Calculated properties

a-In-Zn-O (cation ratio In:Zn = 1:3), In atom (bonded to 6 O; 2.50 Å from the defect) at interstitial H (charge +1; as a hydroxyl; nearest metals Zn at 2.3 Å, In at 2.5 Å, In at 2.5 Å, In at 2.7 Å and In at 2.8 Å)
functional: r2SCAN
remark: not checked against measurements; a learned potential made the glass; without the cell's charged background, about 0.2 eV higher per unit of positive charge; with the core hole its sign may differ
initial-state In 1s core-level binding energy shift relative to the In average in the defect-free film: -0.40 eV
defect-induced initial-state shift in the In 1s binding energy of the same atom: 0.30 eV

amorphous oxide with a metal composition of In:Ga:Zn = 4:1:1, In atom (neighbours O at 2.13, 2.14, 2.14, 2.23 and 2.27 Å; nearest metal Ga at 3.02 Å; 2.33 Å from the defect) at an O vacancy (charge +2; the missing O was bonded to 2 In and 1 Ga; nearest metals In at 2.3 Å, Ga at 2.6 Å, In at 2.8 Å, Zn at 3.0 Å and In at 3.8 Å)
functional: r2SCAN
remark: not checked against measurements; a learned potential made the glass; without the cell's charged background, about 0.2 eV higher per unit of positive charge; with the core hole its sign may differ
initial-state In 1s core-level binding energy shift relative to the In average in the defect-free film: 0.95 eV
defect-induced initial-state shift in the In 1s binding energy of the same atom: 0.79 eV

a-In-Ga-O (cation ratio In:Ga = 2:1), In atom (bonded to 6 O; 2.90 Å from the defect) at an O vacancy with one H 4.3 Å away (charge -1; as H on metal; the missing O was bonded to 2 In and 1 Ga; the metals nearest to the vacant site are In at 1.8 Å, In at 2.0 Å, In at 2.2 Å, In at 2.3 Å and In at 3.8 Å)
functional: r2SCAN
remark: not checked against measurements; a learned potential made the glass; it may ionize in a larger cell; metals trap two of the electrons, and in HSE06 such forms are almost never as stable as charge +1; without the cell's charged background, about 0.2 eV higher per unit of positive charge; with the core hole its sign may differ
initial-state In 1s core-level binding energy shift relative to the In average in the defect-free film: 0.07 eV
defect-induced initial-state shift in the In 1s binding energy of the same atom: 0.12 eV

amorphous oxide with a metal composition of In:Ga:Zn = 2:3:1, In atom (bonded to 6 O; 3.50 Å from the defect) at an O vacancy with one H 2.0 Å away (charge -1; as H on metal; the missing O was bonded to 1 In and 2 Ga; the metals nearest to the vacant site are In at 1.5 Å, Ga at 2.0 Å, Ga at 2.6 Å, Zn at 3.3 Å and Ga at 3.4 Å)
functional: r2SCAN
remark: not checked against measurements; a learned potential made the glass; it may ionize in a larger cell; metals trap two of the electrons, and in HSE06 such forms are almost never as stable as charge +1; without the cell's charged background, about 0.2 eV higher per unit of positive charge; with the core hole its sign may differ
initial-state In 1s core-level binding energy shift relative to the In average in the defect-free film: 0.04 eV
defect-induced initial-state shift in the In 1s binding energy of the same atom: 0.10 eV